{"formula": "α-Bi", "case": "[0001]–[11-20] shear strain: +4.5%", "xc": "PBEsol", "remark": "doubtful: the average over energy may be far from the value at the Fermi level itself, and can even change the other way", "density of states within about 0.2 eV of the Fermi level [states/eV per atom]": 0.095}
{"formula": "CrPtAs", "sg": "P-62m", "xc": "LDA", "remark": "doubtful", "density of states within about 0.2 eV of the Fermi level [states/eV per atom]": 0.285, "spin polarisation near the Fermi level [%]": 24.74}
{"formula": "Mg2GeZnS4", "sg": "P4mm", "case": "+4.5% shear strain between [100] and [001]", "xc": "LDA", "remark": "doubtful: the cells may differ in a second way, such as a distortion that only some of them made, so their differences needn't come from the stated change", "density of states within about 0.2 eV of the Fermi level [states/eV per atom]": 0.042}
{"formula": "Pt5PdGe2Si", "sg": "Amm2", "case": "+3% uniaxial strain along [010]", "xc": "PBEsol", "density of states within about 0.2 eV of the Fermi level [states/eV per atom]": 0.214, "energy relative to the unstrained cell [meV/atom]": 4.955, "uniaxial stress, positive in tension [GPa]": 3.524}
{"formula": "MoPt", "sg": "P-6m2", "xc": "r²SCAN", "density of states within about 0.2 eV of the Fermi level [states/eV per atom]": 0.702, "mean Fermi velocity [10⁵ m/s]": 5.986}
{"formula": "ordered Ta0.75Nb0.25C", "sg": "C2/m", "xc": "PBE", "density of states within about 0.2 eV of the Fermi level [states/eV per atom]": 0.340}
{"formula": "HfC", "sg": "Fm-3m", "case": "cell parameters taken from TaC", "xc": "PBE", "density of states within about 0.2 eV of the Fermi level [states/eV per atom]": 0.136}
{"formula": "V", "sg": "Im-3m", "case": "at a pressure of 2.5 GPa", "expt.": "V (bcc, Im-3m) at ambient pressure: melting point = 1900 °C", "xc": "PBEsol", "density of states within about 0.2 eV of the Fermi level [states/eV per atom]": 1.690, "mean Fermi velocity [10⁵ m/s]": 4.149, "melting point [K]": 2262}
{"formula": "SrNi2Ge2", "sg": "I4/mmm", "xc": "PBEsol", "density of states within about 0.2 eV of the Fermi level [states/eV per atom]": 0.647}
{"formula": "ordered Ti0.75Hf0.25", "sg": "P63/mmc", "xc": "r²SCAN", "density of states within about 0.2 eV of the Fermi level [states/eV per atom]": 0.917}
{"formula": "SnGe7", "sg": "Amm2", "xc": "LAK", "density of states within about 0.2 eV of the Fermi level [states/eV per atom]": 0.008}
{"formula": "BaSi", "sg": "Cmcm", "case": "-1.5% (001) biaxial strain", "xc": "PBEsol", "remark": "doubtful", "density of states within about 0.2 eV of the Fermi level [states/eV per atom]": 0.303, "mean Fermi velocity [10⁵ m/s]": 2.804}